At the HSE06 level, Zr2TaCu3 in #123 (remark: doubtful: the cells may be in different spin or electronic states, so their differences needn't come from the stated change) shows a ΔEf of 0.1 eV/atom.
According to SCAN, Co6NiGe2Si2 in P3m1 (remark: doubtful: it includes the strain energy of another functional's geometry) has a ΔEf of -0.3 eV/atom.
At the PBEsol level, Hf4CoNi3Si4 in Pmm2 shows a ΔEf of -0.5 eV/atom.
At the r2SCAN level, BeCu2ZrS4 in P1 shows a ΔEf of -1.0 eV/atom.
According to rev-vdW-DF2, Mg2Al2Te5 in #164 has a ΔEf of -0.6 eV/atom.
At the BEEF-vdW level, ordered CGe0.5Si0.5 in #160 (remark: doubtful: it includes the strain energy of another functional's geometry) shows a ΔEf of 0.4 eV/atom.
At the PET-OMat-S (machine-learned potential) level, ZrHfCu in #129 shows a ΔEf of -0.2 eV/atom.
At the rev-vdW-DF2 level, Hf4TiSe5Te5 in #156 shows a ΔEf of -1.0 eV/atom.